Compound; Symmetry; Case; Functional; Remark; Result
WMo2TaN4; P-6m2; neutral N vacancy (next to 3 Mo and 3 Ta), 32-atom cell; r²SCAN; -; "mean outward shift of the defect site's first shell of neighbours 0.012 Å; largest shift of a host atom 0.064 Å"
Ag1 Cu1 O1; P4_322; -; HSEsol; -; calculated smallest direct gap 1.609 eV
Sn3Si3N8; P-6; Ga substituting for Si, 1 in 6; r²SCAN; -; calculated gap between filled and empty levels 0.000 eV
C2 Hf1 Si1; R3m; -; GGA-PBEsol; without LO-TO splitting; top optical phonon 781 cm-1